First-principles data

## BeZn3SeTe3 in Pmm2
r²SCAN results
calculated band gap: 1.83 eV